Simulation summary

- homonuclear pair of neutral scandium atoms in isolation, lowest-energy spin-unrestricted solution found: scalar-relativistic r2SCAN expectation value of S² (0.5 Å apart) 0.00, expectation value of S² (0.6 Å apart) 0.00, expectation value of S² (0.7 Å apart) 0.00, expectation value of S² (0.8 Å apart) 2.00, expectation value of S² (0.9 Å apart) 1.00, expectation value of S² (1 Å apart) 6.01
- an N dangling bond (backed by two Si and one Al) near the interface of Si3N4 on the polar faces of Al0.25Ga0.75N, 1.2 Å into the amorphous Si3N4 from interface 1, the metal face, (0001), of Al0.25Ga0.75N against Si3N4, total charge 0, reaction: N-H + H′2 → N-H′ + HH′: HSE (remark: one path at one site in one model; an end point may not be fully relaxed; not checked against measurements) energy of the initial state relative to the neutral passivated site alone and H2 in the gas 1.26 eV
- interstitial B at the coincidence interface of NiAl(110) with bcc Ta(110), solute coverage 1 atom per 0.70 nm², 2:3 coincidence cell, 0° rotation, Ta strained 0.1% and 0.1%: r²SCAN (remark: not checked against measurements; an idealized interface, with no sites tried inside the Ta; the conductor would break within itself first) free-surface segregation energy from an interstitial site in bulk NiAl (negative if bound) (solute on the Ta fracture surface) -3.17 eV
- 4H-silicon carbide, Pt-for-Si substitution, at the h site of Si, total magnetic moment 0 μ_B for q = +2 and 1 μ_B for q = +1: r²SCAN mass-weighted displacement ΔQ between the charge states (+2/+1) 0.68 amu^½ Å, largest displacement of an atom between the charge states (+2/+1) 0.08 Å
- alpha-alumina in R3̄c, Se-for-O substitution: r2SCAN with HSE06 band edges (remark: an unsure finite-size correction; the host's gap may be too narrow) transition level above valence band (+5/+4) 1.25 eV, transition level below conduction band (+5/+4) 6.86 eV
- Ca/Ti co-substituted GaN in the layered hexagonal phase, kept flat, with cation-site fractions of 4.17% and 4.17%, respectively, zero external stress, random alloy modelled by one Ga₄₄Ca₂Ti₂N₄₈ SQS: GGA-PBEsol (remark: not checked against measurements) energy relative to the wurtzite phase 398.3 meV per formula unit
- zinc-blende GaN doped with 12.5% Be on the cation sublattice and compensated by 4.17% vacancies on the N sublattice, zero external stress, random alloy modelled by one Ga₄₂Be₆N₄₆ SQS: r2SCAN+rVV10 (remark: not checked against measurements) lattice constant a 4.449 Å
- SiO₂/Si(110) interface, Si atom (bonded to 4 O at 1.57 to 1.74 Å; 2.3 Å from the defect's centre; 2.3 Å into the amorphous SiO2 from the interface) at interstitial H (charge +1; 1.2 Å into the amorphous SiO2 from the interface) in a stack: PBEsol ΔSCF on HSE06 geometries (remark: atoms' shifts narrowly missed their lab check; one small model of the interface; the frozen core made Si's shifts 12% too large in test molecules; includes this model's interface dipole) core-level Si 2p binding-energy shift (relative to the mean line inside the Si without the defect) 4.43 eV, initial-state part of the Si 2p shift (relative to the mean line inside the Si without the defect) 2.45 eV, final-state (screening) part of the Si 2p shift (relative to the mean line inside the Si without the defect) 1.98 eV
- Ge_2Si≡Ge• centre near the interface of SiO₂ on relaxed Si₀.₂₅Ge₀.₇₅(001), 0.5 angstroms inside the Si₀.₂₅Ge₀.₇₅ from interface 2: HISS (remark: one site in one model; the same calculation in HSE06 failed its lab check on Si and SiC) transition level above valence band of Si0.25Ge0.75 (0/-1) 0.63 eV
- gaseous HfCp, name: (cyclopentadienyl)hafnium: ωB97M-V//ωB97X-D3(BJ) (remark: more diffuse functions might bind the anion more) change in the anion's energy on relaxing from the neutral's geometry -0.04 eV
- P42/nmc-phase HfO₂ whose cation sites are 3.12% Co and whose O sites are 1.56% vacant, the vacancies compensating the dopant, zero external stress, random alloy modelled by one Hf₃₁CoO₆₃ SQS: HSE06 on r2SCAN+rVV10 geometries (remark: the same calculation in r2SCAN+rVV10 missed its lab check) energy relative to the polar Pca21 phase 55.8 meV per formula unit
- low-density amorphous InGaZnO₄ (4.75 g/cm³), In atom (bonded to 5 O; 3.89 Å from the defect) at an O vacancy holding two H (charge 0; as two H on metals; the missing O was bonded to 2 In and 1 Ga; nearest metals Ga at 1.7 Å, In at 2.0 Å, In at 2.4 Å, Ga at 3.3 Å and Zn at 3.8 Å): HSE06 on r2SCAN geometries (remark: such values missed their lab check, which had only other elements; a learned potential made the glass) quadrupole coupling C_Q of ¹¹⁵In 237 MHz
- Sc-doped wurtzite AlN with Sc on 4.17% of cation sites, zero stress, one Al₄₆Sc₂N₄₈ SQS supercell, coherent switching path through the planar layered-hexagonal structure: r²SCAN spontaneous polarization (half the charge switched along c) 132.2 μC/cm²
- boron nitride in F4̄3m, vacancy on the B sublattice paired with a C-for-B substitution, lowest-energy configuration for each charge state: HSE (remark: not checked against measurements) relaxation volume (charge -2, Fermi level at the valence band top) 1.3 Å³, relaxation volume (charge -2, Fermi level at the conduction band bottom) 0.2 Å³, slope of the formation energy with tensile biaxial strain in the (001) plane (charge -2, Fermi level at the valence band top, minimum over orientations) -77 meV/%, slope of the formation energy with tensile biaxial strain in the (001) plane (charge -2, Fermi level at the valence band top, maximum over orientations) -39 meV/%, slope of the formation energy with tensile strain under uniaxial stress along [110] (charge -2, Fermi level at the valence band top, minimum over orientations) -50 meV/%, slope of the formation energy with tensile strain under uniaxial stress along [110] (charge -2, Fermi level at the valence band top, maximum over orientations) -19 meV/%
- lone cadmium adatom on suspended monolayer graphene with a single C vacancy whose 3 bordering atoms are all nitrogen substitutionals: rev-vdW-DF2 on r2SCAN+rVV10 geometries (remark: not checked against measurements) barrier to pass through the sheet from where it lands 4.67 eV
- freestanding (111)-oriented ZrO₂ thin film 5 cation layers thick, cut from the ferroelectric orthorhombic Pca2_1 phase, polar axis along c, under +1.5% biaxial strain, clean surfaces: one-shot HSE06 on r2SCAN+rVV10 orbitals and geometries (remark: not checked against measurements; the k-mesh can miss a band edge) electron affinity (from the bulk band edge, polarization's positive face) 1.82 eV, electron affinity (from the bulk band edge, polarization's negative face) 2.99 eV
- polar orthorhombic HfO₂ (S.G. 29, Pca21), 1.56% O site vacancies, uncompensated, (111) film at +2% biaxial strain, Hf32O63 cell, uniform polarization reversal through the tetragonal structure: r2SCAN+rVV10 mean travel of the anions relative to the cations 0.547 Å, effective charge of an anion over its travel -1.93 e
- interfacial Cl in the Cu(111)/N-TiN(111) coincidence interface (N-terminated TiN), Γ = 1/0.66 atoms/nm², 4:3 interface supercell, twisted by 30°, TiN lattice strained -2.4% and -2.4%: GGA-PBEsol (remark: the same calculation in r2SCAN missed its lab check; an idealized interface, with no sites tried inside the TiN) Rice-Wang change in the work of separation per solute atom (negative if embrittling) (solute on the Cu fracture surface) -3.28 eV
- Nb₃Au₂ in I4/mmm, geometry optimized at the r²SCAN level: LAK mean Fermi velocity 4.40 ×10⁵ m/s
- reaction ScI* → Sc* + I* on Al/Sc-terminated Al3Sc(111) precovered with 13.8 Al per nm², 1.16 nm² of surface per periodic cell: RPBE//rev-vdW-DF2 (remark: the saddle has no imaginary mode on a rigid slab; the clean surface's value is doubtful) energy of the transition state less that on the clean surface, both relative to the gas 0.63 eV
- the second transition state in the aqueous cleavage of the Si-N bond of Si(NH2)3-N(SiH3)2 (a cluster model of silicon nitride) by water (helped by H3PO4), 3 further explicit waters, etchant at 1 mol/L, associative path; at this point: 2 H transfers: B3LYP-D4/C-PCM Si-N distance (bond to the leaving group) 1.749 Å, magnitude of the imaginary frequency 965 cm-1
- borophosphosilicate glass with three B and two P to 14 Si (modelled as Si28B6P4O75), reaction B-O + H2O → B-OH + H-O of one molecule with one B-O bond, at one 1.37 Å bond picked as typical, with the attacked B bonded to 3 O, and the leaving O to 1 B and 1 Si at an angle of 138° to the bond: r2SCAN+rVV10 (remark: this method missed its lab check on reaction energies; the glass is a bond-switching model) reaction energy (from the free gas and the empty glass, negative if favourable) -0.27 eV
- OH adsorbed on a bare InP(110) slab, molecularly adsorbed at 0.68 per nm²: r2SCAN+rVV10 (remark: this method missed its lab check) adsorption energy (negative if bound) -2.24 eV
- HF/anatase-TiO₂(101) (coverage 5.2 nm⁻², clean starting surface), simulation cell with a 1.16 nm² cross-section parallel to the surface: r2SCAN+rVV10 mean Bader charge (added H bonded to 1 O) 0.63 e, mean H-O bond length (added H bonded to 1 O) 0.962 Å